| Crystal | Symmetry | Case | Functional | Remark | Result |
|---|---|---|---|---|---|
| BaCuScSe3 | Cmcm, No. 63 | Cl on the Se site (4-fold site), 1 in 18 | r2SCAN+SOC | doubtful: it includes the strain energy of another functional's geometry | substitution energy 0.33 eV |
| AgCs2CuO4(010) surface | Amm2, No. 38 | 7.8 Å film | r2SCAN+rVV10 | - | ionization energy 3.81 eV |
| Au2SnSrZn(100) surface | I-4m2, No. 119 | 6.6 Å film | HSE06 | - | electron work function 3.82 eV |
| As4Zr7 | P-1, No. 2 | P on the As site (site 4 of 4), 1 in 16 | HSE06 | - | substitution energy -0.36 eV |
| AlLaLi2O4 | I-42m, No. 121 | Cd on the Li site, 1 in 8 | WC | - | computed widest DOS gap near the Fermi level EF 2.896 eV; computed energy gap between occupied and unoccupied states 0.000 eV |
| Nb2V3Tl | Amm2 | - | optB88-vdW | doubtful: it includes the strain energy of another functional's geometry | alloy formation enthalpy from the Cmmm parent compounds V5Tl and Nb5Tl 62.05 meV/atom |
| Al2AsGa2Sb3 | P3m1, No. 156 | neutral Ga-on-Al antisite defect (site 2 of 2), 32-atom cell, from the pure elements | r²SCAN | - | defect formation enthalpy ΔHf 0.08 eV |
| AsLaP | P21/c, No. 14 | - | r²SCAN | - | E_form -1.24 eV atom⁻¹ |
| F5KRb4 | Immm, No. 71 | neutral interstitial F, 30-atom cell | r2SCAN+D3(BJ)-ATM | - | net spin magnetic moment per cell 1 μB; maximum local spin moment 0.507 μB |
| AuBi6Pd3Sb2(0001) surface | R-3, No. 148 | 4.0 Å film | GGA-PBEsol | doubtful: the cells may differ in a second way, such as a distortion that only some of them made, so their differences needn't come from the stated change | electron work function 3.95 eV |
| As4Cu3PtSr2 | P-4m2, No. 115 | - | rMS-RPBEl | - | E_form -0.57 eV atom⁻¹ |
| Ba2LaPd4Sn3 | P-4m2 | neutral Pd vacancy (site 3 of 3), 30-atom cell | r²SCAN | - | mean radial shift ⟨Δr⟩ of the defect's first neighbours (negative if inward) 0.008 angstrom; maximum host-atom displacement 0.118 angstrom |